Hg3Se2S [Cc], electrons
functional: r2SCAN + spin-orbit coupling
remark: The undoped crystal's own electrons and holes change the coefficient by 10 μV/K or more up to 10¹⁸ per cm³ at 300 K, up to 10¹⁹ at 600 K and up to 10¹⁹ at 900 K, and the second set's often at heavier doping and lower temperature too. Those values hang on the gap, and on giving electrons and holes the same relaxation time. r2SCAN can close a real gap. HSE06 gives these bands no gap
Seebeck coefficient at 300 K and a carrier concentration of 1e+18 cm⁻³: -64 uV/K
Seebeck coefficient at 300 K and a carrier concentration of 1e+19 cm⁻³: -64 uV/K
Seebeck coefficient at 300 K and a carrier concentration of 1e+20 cm⁻³: -22 uV/K

tetragonal gold iodide AuI [P42/ncm], electrons in the conduction band
functional: HSE06 + spin-orbit coupling
Seebeck coefficient at 300 K and a carrier concentration of 1e+18 cm⁻³: -573 uV/K
Seebeck coefficient at 300 K and a carrier concentration of 1e+19 cm⁻³: -376 uV/K
Seebeck coefficient at 300 K and a carrier concentration of 1e+20 cm⁻³: -190 uV/K
Seebeck coefficient at 300 K and a carrier concentration of 1e+21 cm⁻³: -60 uV/K